{"formula": "W replacing Hf near the interface of amorphous HfO2 on a single WS2 layer", "case": "2.2 Å into the amorphous HfO2 from interface 1, at a site bonded to 7 O", "xc": "HSE06+D3(BJ)", "remark": "one site in one model; the defect moves or rebonds away from this site; this method missed its lab check", "A_iso(183W) of the atom with the highest spin population, q = -1 [MHz]": -17.6}
{"formula": "Se vacancy with added F near the interface of h-BN on monolayer WSe2", "case": "1.6 Å into the monolayer WSe2 from interface 1", "xc": "HSE06+D3(BJ)", "remark": "one site in one model; this method missed its lab check", "A_iso(183W) of the atom with the highest spin population, q = -2 [MHz]": 17.6}